Computed values

crystal & space group & case & functional & 589 nm refractive index with excitonic contributions included & experimental value \\
\hline
CaInBr3 & Cmcm, No. 63 & - & G0W0+BSE & 2.126 & - \\
zirconium orthogermanate (ZrGeO4) & Cmmm, No. 65 & -0.75% uniaxial strain along [100] & HSE06+BSE & 2.141 & - \\
AlB3N4 & Pm, No. 6 & -1.5% uniaxial strain along [001], other dimensions held & HSE06+BSE & 2.346 & - \\
HfZrGe2O8 & I-4m2 & +3% biaxial strain in the (100) plane & HSE06+BSE & 2.106 & - \\
germanium(IV) oxide (GeO2) & Pnma, No. 62 & - & G0W0+BSE & 1.859 & GeO2 (phase not stated): refractive index 2.016 (at 589 nm, cation coordination 6, mean if anisotropic) \\
ordered Sn0.5Ge0.5O2 & I-4m2, No. 119 & -1.6% biaxial strain in the (001) plane & G0W0+BSE & 1.925 & - \\
magnesium metastannate (MgSnO3) & C2/m, No. 12 & - & G0W0+BSE & 1.907 & - \\
Zn2Ga3AlO8 & R-3m, No. 166 & -1.5% biaxial strain in the (0001) plane & HSE06+BSE & 1.906 & - \\
BeZnTe2 & P-4m2, No. 115 & -0.75% uniaxial strain along [001] & HSE06+BSE & 3.153 & - \\
ScInGa2N4 & Cm, No. 8 & - & HSE06+BSE & 3.037 & - \\
ordered Mg0.25Zn0.75O & Cmmm, No. 65 & - & HSE06+BSE & 2.116 & - \\
w-aluminium nitride & - & -3.6% biaxial strain in the (10-10) plane, other dimensions held & HSE06+BSE & 2.190 & unstrained AlN (P63mc): refractive index 2.043 (extrapolated to infinite wavelength) \\
potassium metatantalate (KTaO3) & Pm-3m, No. 221 & +1.5% uniaxial strain along [110] & HSE06+BSE & 2.388 & unstrained KTaO3 (cubic perovskite, Pm-3m): refractive index 2.24 (single crystal, paraelectric phase) \\
zinc-blende aluminum monophosphide & F-43m, No. 216 & -1% uniaxial strain along [110] & HSE06+BSE & 3.097 & unstrained AlP (zincblende, F-43m): refractive index 3 (298 K) \\
CaY2O4 & Fd-3m & - & HSE06+BSE & 1.978 & - \\
Y2O2S & P-3m1 & on the lattice of Bi2O2S & HSE06+BSE & 2.280 & unstrained Y2O2S (P-3m1): refractive index 2.15 \\